With r²SCAN shifted to the HSE06 gap, we obtain for Ti2Ni2InBi (I-42d) a calculated onset above band gap of 0.36 eV, an onset of direct absorption at 10 per μm of 1.25 eV, a direct absorption at 589 nm of 65 per μm and an efficiency of an ideal solar cell 0.5 μm thick by direct absorption of 11.9 %.
With r²SCAN+rVV10, we obtain for K₃Ag₂Br₇ (I4/mmm, tetragonal) a unscreened plasma energy of free electrons of 2.43 eV, a least unscreened plasma energy over polarisations of 0.31 eV, a lowest plasmon of 1.71 eV, a width of clear window above plasmon of 0.00 eV, a plasmonic quality −ε1/ε2 at 633 nm of 0.16 and a sunlight absorbed by an opaque piece of 65 %.
Calculations on Sr2CaP4 (Fdd2) with r²SCAN+rVV10 yield an energy of formation of -1.15 eV/atom.
With r2SCAN, we obtain for LaNbMnGe₂ (I4̄m2, tetragonal) a nearest neighbours (Mn–Ge) of 2.63 Å, a nearest neighbours (Nb–Ge) of 2.63 Å and a nearest neighbours (La–Ge) of 3.23 Å.